First-principles data

2H-SiC (space group P63mc), N substituting for C, under +1.5% of biaxial strain in the (0001) plane, 1 in 18 by LDA (remark: doubtful) -> substitution energy E_sub -0.38 eV
InN (space group No. 216), Pb_{In}, site fraction 1/16 by PBEsol (remark: doubtful) -> substitution energy E_sub 1.53 eV
HfNbC2 (space group P4/mmm), Zr substituting for Hf, 1 in 8 by r2SCAN -> substitution energy E_sub 0.28 eV
Ti2CGe MAX phase (space group No. 194), Sc_{Ti}, site fraction 1/16 by r2SCAN (remark: doubtful: it includes the strain energy of another functional's geometry) -> substitution energy E_sub 0.30 eV